Simulation summary

crystal, case, method, remark, QCC C_Q for In-115 [MHz]
InGaZnO₄ in a low-density amorphous state at 4.75 g/cm³, "In atom (bonded to 5 O at 2.06 to 2.24 Å), undefected host, quenched structure no. 4", r2SCAN with semicore states, "such values missed their lab check, which had only other elements; a learned potential made the glass", -144